crystal & space group & system & functional & remark & result \\
\hline
AgTeCl2F4 & I4/mmm & - & PBEsol+D3(BJ) & - & N(E) within ~0.4 eV of E$_F$ 0.156 states/eV per atom \\
Zn$_2$Ba$_3$Ge$_4$ & - & (110) slab, around 8 Å in thickness, indices relative to the ordered structure's axes & HSE12s & doubtful: this k-mesh is coarse for a metal & work function 3.01 eV \\
ZnLiKO$_2$ & C2/m & Bi$_{\mathrm{Zn}}$, site fraction 1/6 & r2SCAN & - & cell spin magnetic moment 1 μ_B; max. atomic spin moment m$_s$ 0.154 μ_B \\
NbNa$_3$S$_2$Se$_2$ & Fmm2 & Nb$_{\mathrm{Na}}^{0}$ (14-fold site), 32-atom cell, chemical potentials of the pure elements & r2SCAN+rVV10 & doubtful: it includes the strain energy of another functional's geometry & formation energy E$_f$ 3.16 eV \\